DFT results

formula & space group & case & functional & remark & result & experimental value \\
\hline
Ba2LaTaO6 & R-3 & +2.4% biaxial strain in the (10-10) plane & r2SCAN & without LO-TO splitting & highest-frequency Γ mode without LO–TO splitting 766 cm^-1 & - \\
TaNb3V4Al4 & Pmm2, #25 & - & PET-MAD-S 1.6 (machine-learned potential) & - & lowest zone-center optical phonon frequency (negative if imaginary) 86.43 cm^-1 & - \\
W2N & Pnnm & on the lattice of Nb2N & PBEsol & - & EPC constant λ 1.085; electronic MFP λ_e (T = 300 K) 2.005 nm & - \\
4H-Ag & - & (0001)-plane biaxial strain: +1% & TPSS & - & calculated E_gap 0.00 eV & unstrained Ag (phase not stated): band gap 0 eV (a metal, no gap) \\
Ta4Nb4Ni3Pd & I4mm & - & HISS & - & electronic density of states near the Fermi level (within about 0.4 eV) 0.629 states/eV per atom; alloy formation enthalpy from the P4/nmm parent compounds TaNbPd and TaNbNi 12.86 meV atom⁻¹ & - \\
ScTi7 & P-6m2, #187 & - & PET-OMAD-S (machine-learned potential) & - & aggregate shear-wave velocity V_S 2.904 km s⁻¹; Θ_D (elastic) 374.4 K & - \\
Pt2AgSn & Fm-3m, #225 & - & HSE06 & - & ΔE_f -0.35 eV/atom & - \\
HgCd3S3Se & R3m & - & PBEsol & - & cell volume per atom 25.7 A^3/atom & - \\
Li8SF6 & R-3, #148 & - & PBEsol & - & ΔE_f -2.55 eV/atom & - \\
Zn6S5Se & P31m, #157 & - & r2SCAN+D3(BJ) & - & cell volume per atom 19.8 A^3/atom & - \\
ZnHg3S2Te2 & R3m & - & PBEsol & - & lowest zone-center optical phonon frequency (negative if imaginary) 19.46 cm^-1 & - \\
Y2Sc3N5 & R3m, #160 & - & r2SCAN & - & crystal density 3.987 g/cm^3; mean nearest-neighbor separation 2.130 Å; a-axis length 3.558 Å; unit-cell edge length c 43.62 Å; average Y-site bond length (4 nearest neighbors) 2.240 Å & - \\
SnSi3CGe3 & P3m1, #156 & - & HSE06 & - & calculated E_gap 0.00 eV & - \\
Sn2SiGe3 & P3m1, #156 & - & optB86b-vdW & - & cell volume per atom 27.0 A^3/atom & - \\
Zr3S2Se4 & P-3m1, #164 & (0001)-plane biaxial strain: +2% & r2SCAN+D3(BJ) & - & energy difference ΔE with respect to the unstrained lattice 8.743 meV atom⁻¹; half-trace of the in-plane stress tensor (compression negative) 2.758 GPa & - \\
SrCaMg4Zn2Sn2 & Amm2, #38 & - & PET-MAD-S 1.6 (machine-learned potential) & - & cell volume per atom 25.2 A^3/atom & - \\